a-HfO₂ with OH coverage of 6.7 nm⁻², F atom (bonded to W, and to Hf of the surface) of intact adsorbed WF6, coverage 0.84 per nm²
functional: HSE06 ΔSCF on r²SCAN+rVV10 geometries
remark: its lab check passed, but had no case like this; one small patch, and a learned potential made the glass; partly dissociated, with a bond stretched by over 18%; a bond of the surface opens
core-level F 1s binding energy (from the vacuum level of the adsorbate-free surface, calibrated to one measured line): 689.36 eV

uncovered (110) face of tungsten, F atom (bonded to Mo, and to 2 W of the surface) of intact adsorbed MoF6, coverage 0.88 per nm²
functional: r²SCAN ΔSCF on r²SCAN+rVV10 geometries
remark: its lab check passed, but had no case like this; partly dissociated, with a bond stretched by over 18%; at best metastable, as a reacted form is lower
core-level F 1s binding energy (from the Fermi level, calibrated to one measured line): 684.81 eV

clean NiSi(010) surface (indexed in Pnma with b as the shortest axis), F atom (bonded to Si of the surface) of reacted SiMe3F (split into C3H9Si (on Si) and F (on Si)), coverage 0.89 per nm²
functional: RPBE ΔSCF on r²SCAN+rVV10 geometries
remark: its lab check passed, but had no case like this; the thin slab distorts; the surface is metastable, as it has a lower form; other products may be lower
core-level F 1s binding energy (from the Fermi level, calibrated to one measured line): 685.07 eV

a-SiO₂ with OH coverage of 4.1 nm⁻², F atom (bonded to Ta; F-Ta 1.87 Å; one of 4 alike) of intact adsorbed TaF5, coverage 0.69 per nm²
functional: PBEsol ΔSCF on r²SCAN+rVV10 geometries
remark: its lab check passed, but had no case like this; one small patch, and a learned potential made the glass; the surface is metastable, as it has a lower form
core-level F 1s binding energy (from the vacuum level of the adsorbate-free surface, calibrated to one measured line): 691.44 eV

clean α-Al₂O₃(0001) surface, F atom (bonded to S, and to Al of the surface) of intact adsorbed SF6, coverage 0.73 per nm²
functional: HSE06 ΔSCF on r²SCAN+rVV10 geometries
remark: its lab check passed, but had no case like this; less sure, as electrons probably drifted into a level that the hole pulls down
core-level F 1s binding energy (from the vacuum level of the adsorbate-free surface, calibrated to one measured line): 694.48 eV

uncovered (111) face of copper, F atom (bonded to Mo; F-Mo 1.86 Å) of intact adsorbed MoF6, coverage 1.14 per nm²
functional: RPBE ΔSCF on r²SCAN+rVV10 geometries
remark: its lab check passed, but had no case like this; a charge-transfer final state, so the main line may lie higher
core-level F 1s binding energy (from the Fermi level, calibrated to one measured line): 683.10 eV

uncovered (111) face of rhodium, F atom (bonded to Mo, and to Rh of the surface; one of 4 alike) of intact adsorbed MoF6, coverage 1.01 per nm²
functional: PBEsol ΔSCF on r²SCAN+rVV10 geometries
remark: its lab check passed, but had no case like this
core-level F 1s binding energy (from the Fermi level, calibrated to one measured line): 683.21 eV

Si(100)-(2×1), with one OH and one H on each dimer, and every OH on the same side of the row, F atom (bonded to Si of the surface; one of 2 alike) of reacted SF6 (split into F4S (with no bond to the surface) and 2 × F (on Si)), coverage 0.85 per nm²
functional: PBEsol ΔSCF on r²SCAN+rVV10 geometries
remark: its lab check passed, but had no case like this; other products may be lower
core-level F 1s binding energy (from the vacuum level of the adsorbate-free surface, calibrated to one measured line): 690.09 eV

bare a-InGaZnO₄, F atom (bonded to W; one of 4 alike) of intact adsorbed WF6, coverage 0.86 per nm²
functional: PBEsol ΔSCF on r²SCAN+rVV10 geometries
remark: its lab check passed, but had no case like this; one small patch, and a learned potential made the glass; partly dissociated, with a bond stretched by over 18%; a bond of the surface opens; less sure, as electrons probably drifted into a level that the hole pulls down
core-level F 1s binding energy (from the vacuum level of the adsorbate-free surface, calibrated to one measured line): 691.33 eV

clean (100) surface of TiN, F atom (bonded to Hf, and to Ti of the surface; one of 4 alike) of intact adsorbed HfF4, coverage 0.86 per nm²
functional: r²SCAN ΔSCF on r²SCAN+rVV10 geometries
remark: its lab check passed, but had no case like this
core-level F 1s binding energy (from the Fermi level, calibrated to one measured line): 685.90 eV

Ru(0001), with a quarter layer of O in hcp hollows (2×2), F atom (bonded to Hf, and to Ru of the surface; one of 2 alike) of intact adsorbed HfF4, coverage 0.99 per nm²
functional: PBEsol ΔSCF on r²SCAN+rVV10 geometries
remark: its lab check passed, but had no case like this
core-level F 1s binding energy (from the Fermi level, calibrated to one measured line): 684.03 eV

uncovered (111) face of iridium, F atom (bonded to N; one of 3 alike) of intact adsorbed NF3, coverage 0.98 per nm²
functional: RPBE ΔSCF on r²SCAN+rVV10 geometries
remark: its lab check passed, but had no case like this; at best metastable, as a reacted form is lower
core-level F 1s binding energy (from the Fermi level, calibrated to one measured line): 685.60 eV

TaN(100) (cubic, clean, distorted), F atom (bonded to Ta of the surface) of reacted HF (split into F (on Ta) and H (on Ta)), coverage 0.65 per nm²
functional: r²SCAN ΔSCF on r²SCAN+rVV10 geometries
remark: its lab check passed, but had no case like this; the thin slab distorts; the surface is metastable, as it has a lower form; the slab is probably too thin, so it may be 0.4 eV off; other products may be lower
core-level F 1s binding energy (from the Fermi level, calibrated to one measured line): 684.29 eV

Si₀.₅Ge₀.₅(100)-(2×1) slab whose dimer atoms each carry one H, F atom (bonded to Ge of the surface) of reacted XeF2 (split into Xe (with no bond to the surface), F (on Si) and F (on Ge)), coverage 0.82 per nm²
functional: r²SCAN ΔSCF on r²SCAN+rVV10 geometries
remark: its lab check passed, but had no case like this; one random arrangement of the alloy; other products may be lower
core-level F 1s binding energy (from the vacuum level of the adsorbate-free surface, calibrated to one measured line): 688.87 eV

bare RuAl(110), F atom (in F4W; bonded to W; one of 2 alike) of reacted WF6 (split into F4W (on Al and Ru) and 2 × F (on Al and Ru)), coverage 1.00 per nm²
functional: r²SCAN ΔSCF on r²SCAN+rVV10 geometries
remark: its lab check passed, but had no case like this; other products may be lower
core-level F 1s binding energy (from the Fermi level, calibrated to one measured line): 684.67 eV

bare Co(0001), F atom (bonded to Mo, and to Co of the surface; one of 3 alike) of intact adsorbed MoF6, coverage 1.19 per nm²
functional: PBEsol ΔSCF on r²SCAN+rVV10 geometries
remark: its lab check passed, but had no case like this; at best metastable, as a reacted form is lower
core-level F 1s binding energy (from the Fermi level, calibrated to one measured line): 684.19 eV